Computed values

Zr2WN in P63/mmc, #194; HSEsol; calculated bandgap 0.00 eV
Cs2YAgBr6 in Fm-3m, #225; TPSS; calculated bandgap 3.41 eV
Cd4MgSeTe4 in I-4m2; DFT-HSE06; calculated bandgap 1.71 eV
hexagonal MoTe2; DD-r²SCANH; calculated bandgap 1.12 eV [observed: band gap = 1.0 eV (2H, indirect, bulk)]